* a-Si2N2O with 1.7 NH2/nm², 3.4 OH/nm² and 3.4 NH/nm², Ru atom (in O4Ru; bonded to 4 O, and to N of the surface) of reacted RuO4 (turned into H2NO4Ru (with NH2 from the slab, on Si)), adsorbate coverage of 0.85 per nm²: r2SCAN+rVV10 (remark: one small patch, and a learned potential made the glass; the surface is metastable, as it has a lower form; other products may be lower) shortest bond length Ru-O 1.66 Å, longest bond length Ru-O 1.98 Å, bond length Ru-N (to the surface) 1.90 Å, height above the adsorbate-free surface's top heavy atom 0.8 Å
* α-cristobalite SiO2(101) surface with 4.9 single silanol groups per nm², Ru atom (in CHO2Ru; bonded to 2 O, and to 2 O of the surface) of the adsorbed product of the step O-Ru(C5H5)* + HCOOH → O-Ru(O2CH)* + CpH (earlier: RuCp2 binds at O-H and loses Cp as CpH), adsorbate coverage of 0.61 per nm²: r2SCAN+rVV10 (remark: the product may have lower forms) shortest bond length Ru-O 2.06 Å, longest bond length Ru-O 2.15 Å, shortest bond length Ru-O (to the surface) 1.95 Å, longest bond length Ru-O (to the surface) 2.17 Å, height above the adsorbate-free surface's top heavy atom 0.4 Å
* bare anatase TiO2(101), Ru atom (bonded to 4 O) of intact adsorbed RuO4, coverage 0.86 per nm²: r2SCAN+rVV10 shortest bond length Ru-O 1.67 Å, longest bond length Ru-O 1.70 Å, height above the adsorbate-free surface's top heavy atom 2.3 Å